## amorphous InGaZnO4 with 6.9 OH per nm², surface Zn atom (bonded to 4 O; 2.6 Å below the adsorbate-free surface's top heavy atom) beside intact adsorbed HF, coverage 0.86 per nm²
PBEsol ΔSCF on r2SCAN+rVV10 geometries results
remark: its lab check passed, but had no case like this; one small patch, and a learned potential made the glass; the surface is metastable, as it has a lower form; its calibration, in a metal, may not carry over; at best metastable, as a reacted form is lower; a bond of the surface opens
core-level Zn 2p3/2 binding energy (from the vacuum level of the adsorbate-free surface, calibrated to one measured line): 1025.94 eV

## the second intermediate in the aqueous cleavage of the Si-Ge bond of Si(OH)3-GeH3 (a cluster model of SiGe) by water (helped by H3PO4), 3 further explicit waters, etchant at 1 mol/L, associative path; at this point: with the bond broken and a new group on the center
ωB97M-V/SMD//B3LYP-D4 results
intrinsic atomic orbital charge on the central Si: 1.95 e
intrinsic atomic orbital charge on the leaving Ge: -0.34 e

## Zr-doped Zn2SnO4 (P4122), 6.25% Zr_Zn, 1.5×10²¹ cm⁻³, periodic array of neutral dopants, site beside 6 O, at the undoped r2SCAN lattice, site symmetry 2, no spin-orbit coupling
r2SCAN meta-GGA results
remark: not checked against measurements; another form is close in energy, and other methods may prefer it
Fermi level above the conduction band edge (undoped host with as many electrons in rigid bands): 1.912 eV
density of states at the Fermi level (undoped host with as many electrons in rigid bands): 3.6e+21 per eV per cm³

## bare buckled-dimer Si(100), p(2×2) cell, following HBr adsorption to 6.8 × 10¹⁴ molecules cm⁻², removal of one surface atom as SiBr2(g), 1.18 nm² cell
rev-vdW-DF2//r2SCAN+rVV10 results
remark: not checked against measurements; a rebuilt layer, which a real surface needn't reach; an upper bound
removal energy (at the easiest site found, with any ligands taken from the surface): 1.62 eV

## (101) surface of α-cristobalite SiO2 with a single-silanol density of 4.9 nm⁻², C atom (in C6H16HfN2; bonded to 3 H and N; one of 2 alike) of the adsorbed product of the step O-Hf(NEtMe)3* + H → O-Hf(NEtMe)2* + HNEtMe (earlier: Hf(NEtMe)4 binds at O-H and loses NEtMe as HNEtMe), coverage 0.61 per nm²
PBEsol ΔSCF on r2SCAN+rVV10 geometries results
remark: not checked against measurements; the product may have lower forms
core-level C 1s binding-energy shift (relative to C bonded to 3 H and N in gaseous Hf(NEtMe)4, a mean over 4 such atoms): 0.13 eV

## gaseous As(OEt), name: ethoxoarsenic
binary-encounter-Bethe (BEB) theory on G0W0 levels//ωB97X-D3(BJ) results
remark: not checked against measurements
total electron-impact ionization cross section at 70 eV: 11.6 Å²
total electron-impact ionization cross section at 100 eV: 11.2 Å²
total electron-impact ionization cross section at 200 eV: 8.77 Å²
total electron-impact ionization cross section at 500 eV: 5.10 Å²
total electron-impact ionization cross section at 1000 eV: 3.08 Å²

## bixbyite indium(III) oxide, interstitial Si atom, charge +4, no free-carrier scattering, 1e20 defects/cm³
r2SCAN + T-matrix and Boltzmann transport results
remark: this method missed its lab check on dopants that give free carriers; the defect's scattering is probably a little low
mean phonon-defect scattering rate (0.5 THz): 0.31 ns⁻¹
mean phonon-defect scattering rate (1 THz): 6.5 ns⁻¹
mean phonon-defect scattering rate (1.5 THz): 50 ns⁻¹
mean phonon-defect scattering rate (2 THz): 120 ns⁻¹
mean phonon-defect scattering rate (3 THz): 180 ns⁻¹
mean phonon-defect scattering rate (4 THz): 160 ns⁻¹

## Ru(0001), with a quarter layer of O in hcp hollows (2×2), C atom (bonded to H and 2 C) of intact adsorbed Pt(MeCp)Me3, coverage 0.99 per nm²
RPBE ΔSCF on r2SCAN+rVV10 geometries results
remark: not checked against measurements; partly dissociated, with a bond stretched by over 18%
core-level C 1s binding-energy shift (relative to C bonded to H, 2 C and Pt in gaseous Pt(MeCp)Me3, 1.43, 1.43 and 2.33 Å from its heavy neighbours, after adding the adsorbate-free surface's work function): -1.62 eV

## VSi2 (P6222), C trapped at a vacancy of Si, C next to 5 Si and 5 V, including the vacancy's formation, C taken from diamond, removed Si referred to the pure element
PBEsol on rescaled r2SCAN geometries results
remark: not checked against measurements
solution energy (without zero-point energy): 3.33 eV

## SiHMe3 adsorbed on hydroxylated β-Ga2O3(010), with 5.8 terminal OH and 5.8 bridging OH per nm², coverage 0.73 per nm², intact
ωB97M-V//r2SCAN+rVV10 results
remark: not checked against measurements
adsorption energy (negative if bound): -0.63 eV

## CHOH on Rh(211) with 1.7 preadsorbed MeCp ligands per nm², 1.78 nm² cell
rev-vdW-DF2 results
remark: the layer has a lower arrangement that the search missed
shortest bond from adsorbate C to surface Rh: 2.04 Å
C-H bond length within the adsorbate: 1.11 Å
C-O bond length within the adsorbate: 1.36 Å
O-H bond length within the adsorbate: 1.00 Å

## β-Ga2O3:Ta (C2/m) with [Ta] = 1.6×10²¹ cm⁻³ (4.17% of the Ga sites), periodic array of neutral dopants, site beside 6 O, at the undoped r2SCAN lattice, a competing form, moved to the site beside 4 O, site symmetry m
r2SCAN meta-GGA results
remark: not checked against measurements
energy relative to the preferred form with site symmetry m: 0.75 eV
mean nearest-neighbor distance of Ta: 1.943 Å
shortest nearest-neighbor distance of Ta: 1.876 Å
longest nearest-neighbor distance of Ta: 1.989 Å
displacement of Ta from the lattice site: 0.47 Å
magnetic moment per dopant: 0.99 μB